Relaxed structures from a DFT study of interstitial H near the interface of HfO2 on Si(001)

They can include metastable forms and reference structures, such as a clean host or a free molecule. Learned potentials proposed many of the starting structures, and made any amorphous part.

A periodic cell (H5Hf39O90Si104, charge +1), relaxed in r2SCAN:
238
Lattice="10.8885 0 0 0 10.8885 0 -0.3885 -0.5417 31.6355" pbc="T T T"
O 1.37 9.379 0.144
O 1.26 4.152 0.221
Si 7.643 8.417 0.417
Si 0.168 10.474 0.393
Si 5.418 10.771 0.519
Si 0.026 5.188 0.638
Si 2.332 3.025 0.72
Si 7.475 3.211 0.737
Si 5.861 5.027 0.73
Si 2.433 8.251 0.684
Si 9.349 9.487 1.714
Si 1.174 1.28 1.778
Si 6.599 1.383 1.905
Si 9.335 4.049 1.931
Si 4.004 4.121 1.927
Si 6.715 6.824 1.94
Si 3.95 9.531 1.903
Si 1.173 6.765 1.951
Si 8.056 -0.001 3.148
Si 2.567 0.016 3.224
Si 10.706 2.626 3.207
Si 10.657 8.155 3.207
Si 5.246 2.688 3.312
Si 2.603 5.456 3.274
Si 8.086 5.494 3.313
Si 5.294 8.15 3.26
Si 1.171 9.521 4.55
Si 3.894 1.341 4.649
Si 9.362 1.313 4.6
Si 1.211 4.036 4.551
Si 6.654 4.091 4.597
Si 3.926 6.816 4.639
Si 6.688 9.537 4.55
Si 9.411 6.823 4.674
Si 5.309 -0.022 5.938
Si 8.009 2.705 5.941
Si 2.533 8.171 5.945
Si 10.722 -0.03 5.956
Si 2.543 2.714 5.975
Si 5.288 5.435 5.972
Si 10.778 5.416 5.951
Si 8.009 8.185 5.962
Si 1.183 1.345 7.31
Si 6.648 1.345 7.318
Si 3.92 4.072 7.332
Si 9.385 4.067 7.286
Si 1.218 6.785 7.334
Si 6.652 6.815 7.307
Si 3.927 9.514 7.287
Si 9.366 9.517 7.34
Si 2.568 -0.011 8.635
Si 8.028 5.443 8.629
Si 8.002 -0.013 8.696
Si 5.285 2.702 8.681
Si 10.726 2.714 8.664
Si 2.573 5.432 8.708
Si 10.723 8.141 8.684
Si 5.27 8.152 8.658
Si 3.896 1.335 10.027
Si 9.375 1.366 10.029
Si 6.672 4.098 9.99
Si 9.364 6.768 10.041
Si 1.226 9.516 10.002
Si 6.611 9.505 10.038
Si 1.192 4.056 10.051
Si 3.949 6.793 10.053
Si -0.118 0.006 11.349
Si 5.235 -0.024 11.395
Si 2.551 2.688 11.411
Si 8.028 2.764 11.358
Si 5.317 5.411 11.39
Si 10.731 5.421 11.419
Si 7.953 8.1 11.375
Si 2.574 8.165 11.379
Si 6.588 1.442 12.635
Si 9.364 9.508 12.593
Si 3.947 4.047 12.736
Si 1.252 6.783 12.736
Si 1.202 1.335 12.807
Si 9.374 4.071 12.806
Si 6.631 6.74 12.821
Si 3.89 9.497 12.804
Si 7.995 0.059 13.811
Si 10.696 8.161 13.963
Si 5.277 2.708 14.143
Si 2.657 5.426 14.106
Si 2.549 -0.019 14.205
Si -0.118 2.737 14.18
Si 8.002 5.379 14.215
Si 5.223 8.093 14.154
Si 6.689 9.607 15.151
Si 9.242 1.333 15.305
Si 9.475 6.776 15.413
Si 1.126 9.429 15.437
Si 1.321 4.103 15.524
Si 3.969 1.316 15.576
Si 6.603 4.03 15.617
Si 3.927 6.735 15.655
Si 8.115 8.349 16.427
Si 10.326 -0.28 16.55
Si 0.342 5.877 16.715
Si 1.984 7.629 16.669
Si 5.563 -0.004 16.75
Si 7.689 2.3 16.798
Si 2.919 2.976 16.901
Si 5.152 5.211 17.111
O 9.177 9.495 17.197
O 6.644 1.113 17.346
O 6.976 7.655 17.319
O 4.042 4.023 17.607
O 10.576 0.441 18.015
H 8.389 2.844 17.988
O 5.008 9.898 17.962
H 2.144 8.061 18.075
O -0.016 5.419 18.224
O 2.366 2.345 18.314
O 5.749 5.765 18.539
Hf 5.975 8.007 19.019
Hf 9.211 10.238 19.29
Hf 0.977 1.395 19.442
O 7.709 8.985 19.395
O 1.661 10.298 19.52
O 3.903 7.898 19.551
Hf 3.665 9.999 19.678
O 10.556 2.836 19.782
O 8.558 6.153 19.823
O 8.07 0.903 19.886
O 4.296 1.068 19.933
Hf 10.094 4.855 19.945
O 5.951 3.015 20.016
Hf 3.909 3.179 20.128
O 10.111 8.745 20.266
O 2.458 4.563 20.448
Hf 6.818 4.969 20.42
O 8.481 3.776 20.639
O 5.476 9.741 20.61
Hf 6.223 0.934 20.75
O 10.473 0.377 20.777
O 6.511 7.15 20.756
O 4.795 5.076 21.01
O 2.056 1.965 21.061
Hf 3.301 6.621 21.082
Hf 8.391 7.85 21.155
Hf 9.197 2.015 21.368
Hf 0.837 9.573 21.446
O 0.333 5.256 21.522
O 1.489 7.638 21.534
O 2.924 10.066 21.615
O 7.632 9.863 21.871
O 7.298 1.956 22.178
O 4.006 2.911 22.191
Hf 1.663 3.798 22.257
O 4.396 7.654 22.299
O 9.116 6.318 22.392
O 6.875 4.929 22.482
O 5.243 0.489 22.619
O -0.227 2.817 22.56
Hf 3.209 0.873 22.69
Hf 5.702 9.079 22.697
O 10.147 8.705 22.805
O 2.995 5.473 22.873
Hf 0.134 6.743 22.957
Hf 4.972 4.561 23.147
O 1.026 -0.286 23.271
O 7.407 7.941 23.253
O 9.202 0.77 23.406
O 2.048 2.231 23.675
Hf 8.614 9.746 23.697
O 0.849 5.033 24.039
Hf 7.82 5.995 24.005
Hf 0.206 1.473 24.074
Hf 6.778 1.478 24.078
O 1.605 7.736 24.293
O 3.309 -0.275 24.443
O 5.849 3.212 24.386
O 6.663 10.343 24.391
O 5.728 5.948 24.528
O 4.978 8.543 24.723
O 9.914 6.626 24.815
O 3.6 4.271 24.941
Hf 2.586 6.033 24.895
O 8.511 4.385 25.227
Hf 1.65 9.587 25.194
O 5.149 1.27 25.549
O 0.263 2.85 25.546
Hf 10.497 4.779 25.743
O 8.842 9.589 25.695
O 0.758 0.405 25.788
O 7.963 1.5 25.772
Hf 4.815 10.227 25.834
O 7.65 7.004 25.861
Hf 4.364 2.989 26.146
Hf 5.676 7.228 26.096
O 1.396 5.645 26.503
O 3.65 6.795 26.473
Hf 9.424 7.752 26.547
O 0.351 8.708 26.682
O 3.077 9.447 26.72
Hf 7.787 3.265 26.881
O 5.832 4.013 26.987
O 6.23 9.169 27.036
Hf 8.021 -0.166 27.308
O 2.617 2.711 27.333
Hf 0.481 1.794 27.355
O 9.773 3.33 27.377
O 9.917 5.961 27.503
O 9.845 0.463 27.843
O 4.516 0.327 27.944
O 7.156 1.676 28.057
Hf 2.307 6.6 28.074
O 6.067 6.694 28.126
O 8.929 8.864 28.206
O 1.456 0.196 28.537
O 7.807 4.327 28.729
O 3.678 5.226 28.651
Hf -0.061 9.688 28.683
Hf 3.123 9.882 28.674
Hf 5.829 4.854 28.941
O 1.652 8.404 28.932
Hf 10.126 4.59 29.007
O 0.602 2.926 29.078
Hf 2.582 3.56 29.142
O 6.984 -0.5 29.187
O 4.721 2.913 29.229
O 1.233 5.295 29.165
Hf 6.39 8.446 29.185
Hf 5.693 1.127 29.285
O 4.428 8.542 29.338
O 7.505 7.385 30.53
O 10.233 10.241 30.506
O 4.482 0.156 30.794
O 2.635 2.13 30.833
H 3.365 1.459 30.886
H 7.327 2.293 30.911
O 5.391 5.053 30.85
O 9.811 5.085 30.894
H 2.699 7.035 31.162
O 6.116 9.077 31.627

A periodic cell (H5Hf39O90Si104, charge +1), relaxed in r2SCAN:
238
Lattice="10.8885 0 0 0 10.8885 0 -0.3885 -0.5417 31.6355" pbc="T T T"
O 1.344 9.346 0.127
O 1.203 4.122 0.274
Si 7.667 8.374 0.375
Si 0.189 10.488 0.398
Si 5.392 10.706 0.433
Si 2.438 3.068 0.59
Si 7.473 3.166 0.737
Si 5.865 4.963 0.731
Si 0.02 5.196 0.681
Si 2.407 8.219 0.673
Si 1.262 1.305 1.702
Si 9.354 9.475 1.683
Si 6.566 1.326 1.85
Si 9.329 4.022 1.926
Si 4.012 4.113 1.942
Si 6.723 6.792 1.893
Si 3.951 9.492 1.868
Si 1.18 6.751 1.984
Si 8.043 -0.029 3.113
Si 2.58 0 3.183
Si 10.747 2.6 3.155
Si 5.304 8.118 3.225
Si 10.65 8.15 3.202
Si 5.245 2.648 3.289
Si 2.617 5.442 3.288
Si 8.073 5.466 3.297
Si 9.377 1.297 4.548
Si 1.214 4.012 4.537
Si 1.178 9.516 4.526
Si 6.688 9.509 4.527
Si 3.898 1.309 4.633
Si 6.651 4.058 4.579
Si 3.942 6.804 4.634
Si 9.405 6.801 4.655
Si 5.314 -0.049 5.922
Si 10.722 -0.042 5.93
Si 8.026 2.682 5.911
Si 10.779 5.397 5.932
Si 2.54 8.164 5.927
Si 8.007 8.163 5.947
Si 2.547 2.689 5.958
Si 5.294 5.41 5.96
Si 1.182 1.327 7.295
Si 6.66 1.325 7.293
Si 9.388 4.048 7.27
Si 3.921 4.05 7.318
Si 1.222 6.77 7.312
Si 6.655 6.792 7.296
Si 3.93 9.498 7.278
Si 9.37 9.499 7.319
Si 2.569 -0.027 8.624
Si 8.033 5.423 8.618
Si 5.272 8.131 8.648
Si 8.007 -0.03 8.68
Si 5.293 2.681 8.663
Si 10.729 2.698 8.652
Si 2.575 5.415 8.692
Si 10.728 8.125 8.666
Si 3.901 1.319 10.013
Si 9.377 1.35 10.018
Si 1.194 4.042 10.04
Si 6.675 4.08 9.98
Si 3.95 6.775 10.044
Si 9.37 6.752 10.028
Si 1.228 9.499 9.992
Si 6.615 9.488 10.025
Si -0.116 -0.009 11.342
Si 5.239 -0.039 11.385
Si 2.556 2.674 11.4
Si 8.03 2.747 11.351
Si 5.319 5.394 11.382
Si 10.735 5.407 11.411
Si 2.576 8.149 11.371
Si 7.958 8.085 11.364
Si 6.59 1.427 12.631
Si 9.365 9.494 12.587
Si 3.948 4.032 12.731
Si 1.253 6.769 12.731
Si 1.206 1.323 12.799
Si 9.377 4.058 12.8
Si 6.635 6.726 12.811
Si 3.893 9.484 12.796
Si 7.996 0.043 13.811
Si 10.698 8.15 13.959
Si 5.279 2.694 14.141
Si 2.657 5.412 14.103
Si 5.229 8.081 14.147
Si 2.552 -0.03 14.2
Si -0.115 2.724 14.175
Si 8.005 5.367 14.211
Si 6.689 9.593 15.156
Si 9.245 1.32 15.303
Si 9.477 6.767 15.411
Si 1.127 9.42 15.434
Si 1.32 4.092 15.526
Si 3.969 1.304 15.578
Si 6.603 4.02 15.615
Si 3.931 6.724 15.648
Si 8.121 8.341 16.433
Si 10.33 10.601 16.556
Si 0.345 5.872 16.717
Si 1.991 7.622 16.665
Si 5.562 -0.016 16.755
Si 7.689 2.289 16.794
Si 2.92 2.967 16.904
Si 5.152 5.203 17.111
O 9.182 9.486 17.208
O 6.646 1.102 17.344
O 6.99 7.65 17.338
O 4.041 4.018 17.604
O 10.583 0.435 18.022
H 8.391 2.833 17.983
O 5.009 9.891 17.976
H 2.161 8.055 18.07
O -0.017 5.432 18.232
O 2.362 2.341 18.316
O 5.743 5.761 18.542
Hf 5.967 8.01 19.022
Hf 9.214 10.239 19.299
O 7.699 8.998 19.416
Hf 0.976 1.405 19.452
O 1.658 10.302 19.544
O 3.898 7.896 19.579
Hf 3.663 10.005 19.698
O 10.557 2.849 19.778
O 8.067 0.905 19.886
O 4.304 1.071 19.939
O 8.569 6.17 19.855
O 5.949 3.023 20.027
Hf 10.104 4.872 19.958
Hf 3.914 3.181 20.16
O 10.099 8.755 20.301
Hf 6.808 4.974 20.428
O 2.461 4.575 20.476
O 8.481 3.792 20.634
O 5.465 9.743 20.634
O 6.5 7.144 20.749
O 10.47 0.39 20.785
Hf 6.224 0.919 20.766
O 4.797 5.075 21.041
O 2.062 1.98 21.068
Hf 3.32 6.627 21.121
Hf 8.369 7.855 21.165
Hf 9.183 2.03 21.355
O 0.329 5.287 21.545
Hf 0.843 9.589 21.466
O 1.5 7.655 21.576
O 2.934 10.085 21.637
O 7.598 9.912 21.896
O 7.289 1.971 22.177
O 4.018 2.904 22.22
Hf 1.655 3.818 22.269
O 4.398 7.672 22.331
O 9.12 6.355 22.429
O -0.242 2.836 22.542
O 6.881 4.954 22.494
O 5.235 0.503 22.646
Hf 3.195 0.896 22.721
Hf 5.676 9.12 22.737
O 10.156 8.742 22.849
O 3.024 5.444 22.93
Hf 0.143 6.775 22.991
Hf 4.998 4.539 23.199
O 1.044 -0.257 23.274
O 7.391 7.97 23.251
O 9.181 0.791 23.405
O 2.022 2.268 23.678
Hf 8.596 9.768 23.703
Hf 0.183 1.49 24.043
Hf 7.813 6.022 24.016
Hf 6.775 1.504 24.082
O 0.858 5.056 24.064
O 1.636 7.747 24.335
O 5.939 3.249 24.404
O 6.643 10.374 24.439
O 3.299 -0.226 24.484
O 5.702 5.992 24.527
O 9.928 6.668 24.847
O 4.944 8.588 24.755
Hf 2.62 6.018 24.932
O 3.635 4.25 25.107
Hf 1.66 9.59 25.232
O 8.54 4.44 25.255
O 0.178 2.862 25.506
O 5.131 1.347 25.611
O 8.83 9.654 25.704
O 0.729 0.429 25.782
O 7.983 1.541 25.784
Hf 10.525 4.832 25.766
O 7.637 7.064 25.841
Hf 4.789 10.283 25.879
Hf 5.663 7.269 26.099
Hf 4.395 3.009 26.389
O 1.384 5.712 26.522
O 3.651 6.817 26.521
Hf 9.396 7.824 26.541
O 0.33 8.764 26.697
O 3.056 9.487 26.767
Hf 7.837 3.289 26.865
O 5.972 4.16 26.912
O 6.222 9.208 27.057
Hf 7.999 -0.116 27.321
Hf 0.486 1.792 27.28
O 2.436 2.734 27.365
O 9.865 3.429 27.417
O 9.869 6.074 27.549
O 4.489 0.331 27.945
O 9.823 0.514 27.859
O 7.116 1.733 28.064
Hf 2.31 6.631 28.113
O 6.109 6.733 28.121
O 8.897 8.926 28.217
O 1.439 0.218 28.531
O 3.684 5.296 28.731
Hf -0.072 9.724 28.685
O 4.695 2.958 28.754
O 7.855 4.367 28.763
Hf 3.126 9.908 28.773
Hf 5.845 4.905 28.885
Hf 9.95 4.732 29.03
O 1.626 8.428 28.961
O 1.185 5.195 29.072
O 6.931 -0.433 29.189
Hf 2.58 3.601 29.177
Hf 6.369 8.485 29.193
Hf 5.631 1.16 29.292
O 0.443 2.783 29.273
O 4.388 8.455 29.262
H 0.363 2.169 30.013
O 7.511 7.346 30.477
O 10.258 10.304 30.515
O 4.463 -0.015 30.661
O 2.756 2.392 30.755
O 5.396 4.833 30.797
H 7.276 2.292 30.885
O 9.839 5.18 30.945
H 2.65 6.987 31.144
O 6.115 9.013 31.558

A periodic cell (H5Hf39O90Si104, charge +1), relaxed in r2SCAN:
238
Lattice="10.8885 0 0 0 10.8885 0 -0.3885 -0.5417 31.6355" pbc="T T T"
O 1.304 9.333 0.152
O 1.158 4.1 0.264
Si 7.615 8.333 0.383
Si 0.123 10.448 0.404
Si 5.33 10.651 0.427
Si 2.269 2.966 0.647
Si 7.435 3.179 0.695
Si 5.833 5.006 0.697
Si 10.851 5.173 0.657
Si 2.37 8.204 0.681
Si 9.293 9.445 1.689
Si 1.142 1.245 1.777
Si 6.525 1.318 1.793
Si 3.957 4.074 1.83
Si 9.274 4.016 1.925
Si 6.689 6.775 1.94
Si 3.898 9.475 1.893
Si 1.126 6.728 1.963
Si 7.988 -0.034 3.095
Si 2.533 -0.022 3.214
Si 5.198 2.639 3.23
Si 10.665 2.596 3.188
Si 2.574 5.399 3.233
Si 5.26 8.108 3.244
Si 10.609 8.129 3.198
Si 8.043 5.452 3.32
Si 1.177 4.001 4.53
Si 1.13 9.488 4.537
Si 6.648 9.508 4.527
Si 3.866 1.314 4.618
Si 9.308 1.276 4.56
Si 6.599 4.037 4.561
Si 3.89 6.763 4.61
Si 9.375 6.791 4.666
Si 10.677 -0.056 5.931
Si 5.278 -0.047 5.917
Si 7.967 2.669 5.914
Si 5.252 5.393 5.95
Si 10.752 5.388 5.935
Si 2.501 8.131 5.919
Si 7.973 8.16 5.946
Si 2.514 2.683 5.952
Si 1.148 1.317 7.286
Si 6.618 1.316 7.304
Si 3.886 4.041 7.319
Si 9.35 4.036 7.261
Si 1.19 6.756 7.321
Si 6.618 6.781 7.283
Si 3.894 9.483 7.261
Si 9.334 9.49 7.326
Si 2.538 -0.038 8.614
Si 10.698 2.691 8.644
Si 8.002 5.418 8.61
Si 5.243 8.126 8.638
Si 7.976 -0.036 8.685
Si 5.259 2.677 8.668
Si 2.548 5.407 8.697
Si 10.699 8.118 8.67
Si 3.87 1.309 10.01
Si 9.352 1.345 10.018
Si 1.165 4.034 10.038
Si 6.649 4.077 9.977
Si 9.34 6.745 10.026
Si 3.926 6.772 10.041
Si 1.203 9.494 9.991
Si 6.586 9.48 10.023
Si -0.137 -0.011 11.341
Si 8.01 2.748 11.349
Si 5.216 -0.042 11.383
Si 2.531 2.668 11.397
Si 5.3 5.395 11.381
Si 10.712 5.405 11.408
Si 2.556 8.148 11.371
Si 7.934 8.082 11.363
Si 6.572 1.426 12.627
Si 9.346 9.491 12.586
Si 3.929 4.03 12.725
Si 1.234 6.768 12.729
Si 1.187 1.32 12.8
Si 9.358 4.057 12.8
Si 6.616 6.726 12.813
Si 3.875 9.483 12.798
Si 7.983 0.047 13.808
Si 10.684 8.15 13.96
Si 5.265 2.698 14.137
Si 2.645 5.414 14.099
Si 2.539 -0.029 14.202
Si -0.128 2.727 14.174
Si 7.992 5.372 14.21
Si 5.215 8.085 14.15
Si 6.681 9.599 15.155
Si 9.236 1.322 15.303
Si 9.466 6.769 15.414
Si 1.116 9.421 15.436
Si 1.312 4.094 15.523
Si 3.96 1.309 15.575
Si 6.592 4.025 15.611
Si 3.919 6.725 15.648
Si 8.116 8.352 16.434
Si 10.325 -0.281 16.561
Si 0.336 5.87 16.716
Si 1.979 7.622 16.667
Si 5.559 -0.004 16.754
Si 7.685 2.299 16.791
Si 2.917 2.974 16.903
Si 5.151 5.212 17.113
O 9.176 9.497 17.208
O 6.641 1.115 17.344
O 6.979 7.66 17.329
O 4.042 4.022 17.606
O 10.584 0.442 18.025
H 8.388 2.847 17.978
O 5.011 9.908 17.975
H 2.152 8.05 18.073
O -0.015 5.42 18.229
O 2.364 2.35 18.316
O 5.746 5.769 18.54
Hf 5.982 8.021 19.028
Hf 9.216 10.252 19.31
O 7.717 8.997 19.404
Hf 0.986 1.409 19.458
O 1.676 10.316 19.543
O 3.916 7.925 19.569
Hf 3.681 10.024 19.702
O 10.567 2.85 19.796
O 8.577 6.166 19.842
O 8.08 0.925 19.9
O 4.309 1.094 19.945
O 5.964 3.036 20.036
Hf 10.114 4.871 19.964
Hf 3.919 3.204 20.143
O 10.12 8.766 20.291
Hf 6.834 4.987 20.435
O 2.473 4.59 20.459
O 5.495 9.771 20.631
O 8.498 3.794 20.657
O 10.483 0.395 20.796
Hf 6.235 0.965 20.769
O 6.524 7.159 20.756
O 4.811 5.101 21.026
O 2.067 1.989 21.075
Hf 3.321 6.652 21.105
Hf 8.399 7.867 21.171
Hf 9.213 2.034 21.386
O 0.352 5.28 21.543
Hf 0.851 9.601 21.474
O 1.509 7.666 21.552
O 2.94 10.093 21.64
O 7.669 9.879 21.88
O 7.318 1.975 22.201
O 4.009 2.946 22.204
Hf 1.685 3.827 22.275
O 4.425 7.681 22.32
O 9.145 6.347 22.414
O 6.897 4.953 22.497
O 5.255 0.518 22.638
O -0.209 2.839 22.577
Hf 3.221 0.901 22.714
Hf 5.726 9.118 22.719
O 10.184 8.734 22.834
O 3.005 5.509 22.888
Hf 0.164 6.774 22.977
Hf 4.986 4.598 23.157
O 1.049 -0.24 23.295
O 7.426 7.959 23.257
O 9.216 0.799 23.441
O 2.069 2.27 23.702
Hf 8.64 9.766 23.718
Hf 7.854 6.017 24.024
Hf 0.225 1.509 24.098
Hf 6.818 1.489 24.11
O 0.872 5.069 24.07
O 1.631 7.782 24.317
O 5.835 3.215 24.38
O 6.706 10.363 24.38
O 3.327 -0.226 24.479
O 5.77 5.97 24.547
O 5 8.593 24.745
O 9.949 6.663 24.841
Hf 2.604 6.078 24.928
O 3.635 4.331 24.953
Hf 1.673 9.626 25.24
O 8.535 4.42 25.279
O 5.214 1.274 25.594
O 0.28 2.895 25.565
O 8.86 9.633 25.725
O 0.792 0.456 25.826
O 7.991 1.523 25.817
Hf 10.533 4.835 25.778
O 7.69 7.065 25.851
Hf 4.798 10.254 25.892
Hf 4.415 3.016 26.116
Hf 5.716 7.266 26.094
O 3.693 6.86 26.473
O 1.439 5.718 26.553
Hf 9.451 7.799 26.572
O 0.37 8.768 26.713
O 3.064 9.526 26.785
Hf 7.834 3.271 26.933
O 5.87 3.995 27.017
O 6.249 9.195 27.065
O 2.675 2.752 27.326
Hf 8.036 -0.152 27.362
Hf 0.501 1.85 27.365
O 9.822 3.383 27.417
O 9.942 6.013 27.531
O 9.875 0.517 27.866
O 4.535 0.349 27.975
O 7.153 1.674 28.115
Hf 2.425 6.706 28.123
O 6.155 6.69 28.099
O 8.966 8.916 28.232
O 3.759 5.264 28.623
O 1.496 0.283 28.675
Hf -0.031 9.739 28.706
O 7.844 4.33 28.762
Hf 3.172 9.926 28.807
Hf 10.219 4.66 29.029
Hf 5.891 4.875 28.954
O 1.651 8.482 28.985
O 0.67 3 29.072
Hf 2.665 3.622 29.114
O 1.317 5.375 29.193
O 4.334 8.338 29.17
Hf 6.34 8.429 29.192
O 6.964 10.371 29.237
Hf 5.684 1.133 29.347
O 4.742 2.942 29.315
H 1.869 1.409 30.234
O 7.498 7.336 30.488
O 10.226 10.281 30.524
O 4.393 -0.131 30.625
O 2.461 2.027 30.724
O 5.394 5.111 30.849
H 7.34 2.298 30.871
O 9.807 5.122 30.902
H 2.643 6.999 31.158
O 6.03 8.936 31.57

A periodic cell (H5Hf39O90Si104, charge -1), relaxed in r2SCAN:
238
Lattice="10.8885 0 0 0 10.8885 0 -0.3885 -0.5417 31.6355" pbc="T T T"
O 6.555 9.599 -0.002
O 1.111 9.109 0.23
O 1.22 4.115 0.269
Si 7.67 8.379 0.389
Si 0.158 10.428 0.384
Si 2.437 3.032 0.49
Si 5.47 10.763 0.507
Si 5.865 4.936 0.714
Si 0.019 5.165 0.651
Si 2.388 8.192 0.657
Si 7.495 3.154 0.757
Si 1.274 1.266 1.626
Si 9.341 9.466 1.718
Si 3.941 9.506 1.814
Si 6.62 1.342 1.934
Si 9.343 4.009 1.934
Si 4.006 4.054 1.903
Si 6.715 6.773 1.88
Si 1.199 6.7 1.979
Si 10.764 2.556 3.122
Si 8.056 -0.053 3.164
Si 2.579 -0.007 3.151
Si 5.277 8.108 3.189
Si 10.667 8.12 3.187
Si 5.246 2.648 3.307
Si 2.623 5.381 3.272
Si 8.074 5.456 3.289
Si 1.214 3.969 4.525
Si 1.186 9.499 4.506
Si 6.666 9.478 4.524
Si 3.892 1.288 4.622
Si 9.402 1.281 4.556
Si 6.655 4.056 4.583
Si 3.938 6.775 4.606
Si 9.41 6.786 4.646
Si 5.304 -0.071 5.916
Si 10.737 -0.065 5.929
Si 8.031 2.666 5.904
Si 10.779 5.368 5.915
Si 2.542 8.139 5.906
Si 8.003 8.141 5.938
Si 2.545 2.662 5.955
Si 5.293 5.403 5.956
Si 1.188 1.303 7.298
Si 6.658 1.306 7.28
Si 3.919 4.033 7.306
Si 9.389 4.03 7.265
Si 1.22 6.748 7.293
Si 6.655 6.776 7.295
Si 3.925 9.473 7.27
Si 9.367 9.481 7.306
Si 2.57 -0.052 8.623
Si 10.728 2.678 8.646
Si 8.032 5.404 8.612
Si 5.271 8.115 8.643
Si 8.005 -0.048 8.669
Si 5.292 2.663 8.65
Si 2.572 5.397 8.68
Si 10.725 8.102 8.651
Si 3.902 1.301 10.005
Si 9.374 1.331 10.01
Si 1.192 4.025 10.032
Si 6.671 4.061 9.97
Si 9.367 6.735 10.019
Si 3.946 6.756 10.033
Si 1.222 9.477 9.982
Si 6.613 9.473 10.019
Si -0.121 -0.03 11.332
Si 8.026 2.729 11.341
Si 5.237 -0.055 11.38
Si 2.554 2.655 11.39
Si 5.315 5.376 11.372
Si 10.73 5.39 11.402
Si 2.57 8.13 11.36
Si 7.955 8.069 11.357
Si 6.588 1.411 12.625
Si 9.361 9.477 12.584
Si 3.944 4.015 12.721
Si 1.245 6.756 12.722
Si 1.201 1.303 12.788
Si 9.368 4.041 12.789
Si 6.63 6.71 12.802
Si 3.885 9.467 12.785
Si 7.992 0.027 13.805
Si 10.693 8.133 13.959
Si 5.277 2.679 14.131
Si 2.648 5.398 14.086
Si 5.221 8.066 14.136
Si 2.545 -0.051 14.193
Si -0.123 2.706 14.16
Si 7.999 5.352 14.203
Si 6.682 9.578 15.145
Si 9.244 1.302 15.297
Si 9.467 6.752 15.409
Si 1.118 9.404 15.438
Si 1.308 4.08 15.502
Si 3.964 1.289 15.559
Si 6.595 4.01 15.608
Si 3.92 6.707 15.631
Si 8.102 8.322 16.433
Si 10.314 10.581 16.564
Si 5.554 -0.03 16.744
Si 0.332 5.847 16.716
Si 1.982 7.597 16.659
Si 7.687 2.279 16.782
Si 2.899 2.947 16.874
Si 5.132 5.189 17.102
O 9.165 9.467 17.193
O 6.642 1.091 17.314
O 6.954 7.619 17.302
O 4.017 4.002 17.551
O 5 9.877 17.949
O 10.554 0.416 18.02
H 8.388 2.819 17.973
H 2.176 8.017 18.064
O -0.033 5.399 18.22
O 2.304 2.312 18.25
O 5.704 5.748 18.53
Hf 5.958 7.985 19.02
Hf 9.187 10.239 19.315
O 7.691 8.969 19.366
Hf 0.966 1.406 19.456
O 1.663 10.306 19.522
O 3.901 7.903 19.569
Hf 3.671 10.015 19.703
O 10.535 2.84 19.762
O 8.54 6.135 19.816
O 8.043 0.915 19.881
O 4.314 1.079 19.893
O 5.956 3.023 20.035
Hf 10.08 4.857 19.968
Hf 3.916 3.183 20.215
O 10.092 8.746 20.284
O 2.463 4.574 20.466
Hf 6.811 4.954 20.464
O 5.485 9.752 20.621
O 8.48 3.776 20.683
O 6.495 7.125 20.738
O 10.458 0.382 20.762
Hf 6.212 0.924 20.778
O 2.065 1.989 21.048
O 4.794 5.072 21.058
Hf 3.33 6.645 21.142
Hf 8.358 7.862 21.162
Hf 9.183 2.003 21.395
O 0.327 5.302 21.521
Hf 0.849 9.592 21.458
O 1.514 7.656 21.56
O 2.946 10.069 21.618
O 7.671 9.873 21.829
O 7.278 1.935 22.214
O 4.025 2.888 22.23
Hf 1.637 3.835 22.27
O 4.408 7.696 22.339
O 9.114 6.36 22.392
O -0.244 2.858 22.531
O 6.872 4.917 22.516
O 5.197 0.47 22.645
Hf 3.147 0.861 22.762
O 10.208 8.754 22.836
Hf 5.698 9.143 22.765
O 3.008 5.46 22.917
Hf 0.14 6.787 22.986
O 1.083 -0.168 23.185
Hf 4.97 4.549 23.231
O 7.408 7.976 23.231
O 9.249 0.782 23.348
O 2.022 2.304 23.67
Hf 8.636 9.784 23.694
O 0.839 5.066 24.043
Hf 7.815 6.028 24.008
Hf 0.196 1.514 24.072
Hf 6.729 1.481 24.125
O 1.613 7.758 24.328
O 6.736 10.363 24.333
O 5.84 3.217 24.448
O 3.25 -0.199 24.528
O 5.7 6.025 24.494
O 9.901 6.677 24.82
O 4.96 8.661 24.77
Hf 2.591 6.028 24.941
O 3.624 4.285 25.075
O 8.522 4.431 25.19
Hf 1.616 9.58 25.309
O 0.237 2.89 25.528
O 5.148 1.286 25.701
O 7.99 1.55 25.727
O 8.855 9.626 25.686
O 0.647 0.405 25.753
Hf 10.493 4.826 25.756
O 7.622 7.047 25.836
Hf 4.63 10.264 26.024
Hf 5.654 7.293 26.09
Hf 4.408 3.032 26.363
O 1.379 5.707 26.527
O 3.651 6.847 26.479
Hf 9.369 7.786 26.574
O 0.308 8.7 26.739
O 2.952 9.461 26.794
Hf 7.794 3.321 26.856
O 5.945 4.254 26.868
O 6.196 9.23 27.045
Hf 7.987 -0.106 27.283
Hf 0.474 1.83 27.348
O 2.505 2.73 27.297
O 9.765 3.41 27.349
O 9.864 6.005 27.498
O 9.785 0.523 27.854
O 7.091 1.735 27.981
O 4.388 0.301 28.056
Hf 2.304 6.722 28.099
O 6.087 6.786 28.116
O 8.859 8.917 28.203
O 1.392 0.238 28.452
O 4.722 3 28.692
O 7.809 4.356 28.739
O 3.659 5.352 28.699
Hf -0.082 9.743 28.669
Hf 5.837 4.929 28.863
Hf 10.093 4.643 29.015
O 1.609 8.464 29.008
O 0.532 2.996 29.072
Hf 2.511 3.65 29.107
O 1.182 5.394 29.148
Hf 3.044 9.99 29.144
O 6.945 -0.399 29.15
Hf 6.372 8.529 29.185
Hf 5.619 1.2 29.253
O 4.408 8.546 29.352
O 7.489 7.369 30.489
O 10.212 10.218 30.511
O 2.796 2.442 30.683
O 4.679 0.155 30.78
O 5.386 4.812 30.791
H 7.321 2.239 30.928
O 9.795 5.096 30.926
H 2.342 10.224 30.871
H 2.646 6.992 31.125
